{"formula": "Ru atom inserted into amorphous HfSiO4", "case": "defect charge +4, EF at mid-gap, mean over cells (lowest-energy site in each)", "xc": "PBEsol on r2SCAN geometries", "remark": "not checked against measurements; a learned potential made the glass", "incorporation energy with respect to bulk Ru [eV]": 6.60, "solution energy relative to an isolated Ru atom [eV]": -1.17}
{"formula": "the Σ35 (513)[11-2] symmetric tilt grain boundary in bcc Mo", "xc": "GGA-PBEsol", "remark": "the same calculation in r2SCAN missed its lab check", "grain-boundary energy, γGB [J m⁻²]": 2.215}
{"formula": "HCOOH adsorbed on bare Rh(111)", "case": "coverage 1.01 per nm², intact", "xc": "r2SCAN+rVV10", "remark": "at best metastable, as a reacted form is lower in r2SCAN+rVV10", "closest bonding distance of adsorbate O to surface Rh [Å]": 2.13, "largest C-O bond length change, adsorbed minus free molecule [Å]": -0.044, "largest O-H bond length change, adsorbed minus free molecule [Å]": 0.041, "largest C-H bond length change, adsorbed minus free molecule [Å]": -0.005}
{"formula": "one Y atom on a free-standing trigonal-prismatic (1H) TaS2 monolayer missing one S atom from its upper face", "case": "landing site for approach from below", "xc": "rev-vdW-DF2", "QB(Y) [e]": 1.74, "Hirshfeld magnetic moment of Y [μB]": 0.00, "net magnetic moment (spin) [μB]": 0, "minimum Y–S distance [Å]": 2.46, "minimum Y–Ta distance [Å]": 3.46}
{"formula": "gaseous La(OH)2", "case": "name: dihydroxolanthanum", "xc": "ωB97M-V//ωB97X-D3(BJ)", "E(cation//cation) − E(cation//neutral) [eV]": -0.16, "ΔE for anion relaxation from the neutral equilibrium structure [eV]": 0.03}
{"formula": "amorphous In-Zn oxide (In:Zn = 1:2)", "case": "In atom (bonded to 5 O; to 6 O without the defect; 2.37 Å from the defect) at an O vacancy (charge 0; the missing O was bonded to 2 In and 2 Zn; nearest metals In at 2.0 Å, Zn at 2.0 Å, Zn at 2.1 Å, In at 2.4 Å and Zn at 3.4 Å)", "xc": "HSE06 on r2SCAN geometries", "remark": "such values missed their lab check, which had only other elements; a learned potential made the glass; it may ionize in a larger cell", "¹¹⁵In nuclear quadrupole coupling constant (C_Q) [MHz]": -285}
{"formula": "surface reaction HCOOH_ads → COOH_ads + H_ads on single-crystal Ru(0001)", "xc": "harmonic transition-state theory on optB88-vdW//rev-vdW-DF2", "remark": "the same calculation in rev-vdW-DF2 missed its lab check on barriers", "log10 k_fwd (s⁻¹) at 200 °C": 9.6, "log10 k_fwd (s⁻¹) at 300 °C": 10.1, "log10 k_fwd (s⁻¹) at 400 °C": 10.4, "log10(k_rev/s⁻¹) at 300 °C, per site at unit coverages": 4.1, "common logarithm of the reaction probability per molecule striking the surface from the gas at 300 °C": -0.1}
{"formula": "a-InGaZnO (In:Ga:Zn = 3:1:1)", "case": "O vacancy (charge +1; the missing O was bonded to 3 In and 1 Ga; nearest metals Ga at 1.7 Å, In at 2.2 Å, In at 2.5 Å, In at 2.9 Å and In at 3.4 Å)", "xc": "LAK on r2SCAN geometries", "remark": "not checked against measurements; a learned potential made the glass; this form is never the stable one in HSE06", "rms width of the whole ESR spectrum from In, Ga and H hyperfine coupling [mT]": 195.8, "rms EPR linewidth ΔB_rms (whole pattern, In, Ga and H hyperfine structure, top-contributing nucleus left out) [mT]": 32.2, "participation ratio (PR) of the spin density as a fraction of a roughly 170-atom cell": 0.055}
{"formula": "gas-phase dissociative electron attachment e⁻ + AlH(NEtMe2) → AlH⁻ + NEtMe2", "xc": "B2GP-PLYP-D3(BJ)//ωB97X-D3(BJ)", "remark": "not checked against measurements", "thermochemical threshold at 0 K [eV]": 0.62}
{"formula": "Ni(CH2CHCH) adsorbed on the mixed aluminum/nickel-terminated (110) face of NiAl already carrying 12.8 aluminum adatoms per square nanometer", "case": "lateral cell area: 0.94 nm²", "xc": "RPBE//rev-vdW-DF2", "remark": "the same calculation in rev-vdW-DF2 missed its lab check on clean surfaces", "formation energy referenced to solid Ni and gas-phase CH4 and H2 [eV]": 3.35, "E_ads − E_ads(clean surface), positive if weaker [eV]": -1.50}
{"formula": "gaseous IrCl(CO)", "case": "name: carbonylchloroiridium", "xc": "ωB97M-V without VV10//ωB97X-D3(BJ)", "dipole moment μ [D]": 2.70}
{"formula": "interstitial hydrogen in amorphous indium gallium oxide (In:Ga = 2:1)", "case": "mean value over the sites", "xc": "HISS + transition-state theory with r2SCAN prefactors", "remark": "a learned potential made the glass; not checked against measurements", "log10 proton hopping rate [s⁻¹], lowest-Ea jump to a neighboring O, charge +1, 100 °C": 3.2, "log10 proton hopping rate [s⁻¹], lowest-Ea jump to a neighboring O, charge +1, 250 °C": 6.0, "log10 proton hopping rate [s⁻¹], lowest-Ea jump to a neighboring O, charge +1, 400 °C": 7.5}